Compound, Space group, System, Functional, Total spin moment ms of the cell [μ_B], Maximum atom-resolved spin moment [μ_B]
Bi1 Cu1 O8 W2, #1, "vanadium substituting for W (site 2 of 2), 1 in 8", CAM-B3LYP, 1, 0.414